Ge₂TeSe in R3m, (0001) plane strained biaxially by -2% | PBEsol | volume 23.5 Å³/atom
In2GaAlN4 in P3m1, at 6 GPa | PBE | volume 13.1 Å³/atom